DFT results

DFT-r2SCAN predicts that an extra Ag atom in hydrogenated amorphous silicon nitride (SiN:H) with 20% H (charge 0, mean over cells' lowest sites) (remark: this method missed its lab check; the glass is a bond-switching model) has a distance from Ag to its nearest atom of 2.34 Å.